Calculated properties

crystal, space group, system, theory, work function [eV]
In2BiTe3, P-3m1, "(10-10) surface, 3.8 Å film", GGA-PBE, 4.3